{"compound": "Co2Sr3O4Cl2", "system": "(101) film, ca. 8 Å thick, outermost cobalt exchanged for nickel", "method": "GAM", "density of states within about 0.2 eV of the Fermi energy [states/eV per atom]": 0.581, "spin polarisation near the Fermi level [%]": -90.36, "largest single-site spin moment (m_max) [μ_B]": 1.907}
{"compound": "tetragonal CuPtCo (100)", "space_group": "I4mm", "system": "5.3 Å thick layer", "method": "GGA-PBEsol", "density of states within about 0.2 eV of the Fermi energy [states/eV per atom]": 1.074, "spin polarisation near the Fermi level [%]": -64.69, "largest single-site spin moment (m_max) [μ_B]": 1.922}
{"compound": "MnAu2Ag6", "space_group": "C2/m", "method": "EV93", "density of states within about 0.2 eV of the Fermi energy [states/eV per atom]": 0.332, "spin polarisation near the Fermi level [%]": -19.53, "largest single-site spin moment (m_max) [μ_B]": 4.029}
{"compound": "Ag2RhBr6", "space_group": "P-31m", "system": "sheet, 1 layer", "method": "DFT-LDA", "density of states within about 0.2 eV of the Fermi energy [states/eV per atom]": 1.218}